* MgTeO4 (space group P21/c): r²SCANh volume per atom 11.0 Å³ per atom